compound  space group  functional  ΔE_mix vs. Pnna GeAsSe and Pnna SnAsSe [meV per atom]
Sn7GeAs8Se8  P2, monoclinic  DFT (LDA)  3.565